Computed values

PBEsol on HSE06 geometries run on wurtzite GaN, B(Ga)-Fe(Ga), charge 0, spin 5/2, about C1 symmetry, nucleus: Ga with 4 N at 1.95 to 1.96 Å, 3.22 Å from the atom with the most spin (remark: the isotropic part lacks core polarization) finished: isotropic ⁶⁹Ga hyperfine coupling a = 10.1 MHz, axial ⁶⁹Ga hyperfine coupling b (A∥ = a + 2b) = 1.17 MHz
PBEsol on HSE06 geometries run on beta-Ga₂O₃, V(O)-V(O), charge +1, spin 1/2, on the O site with 3 Ga at a mean 1.91 Å and the O site with 3 Ga at a mean 1.87 Å, about C1 symmetry, nucleus: Ga with 5 O at 1.91 to 2.04 Å, 3.34 Å from the atom with the most spin (remark: this charge is never the stable one; the isotropic part lacks core polarization) finished: isotropic ⁶⁹Ga hyperfine coupling a = 295 MHz, axial ⁶⁹Ga hyperfine coupling b (A∥ = a + 2b) = 13.3 MHz